Simulation summary

At the r2SCAN+U+rVV10 level, V5AgO13 (C2/m) (spin-paired calculation) shows a mean atomic volume of 12 A^3/atom.
At the DFT (r2SCAN) level, Sn2Ti9Si2C6 (P-3m1) shows a mean atomic volume of 13 A^3/atom.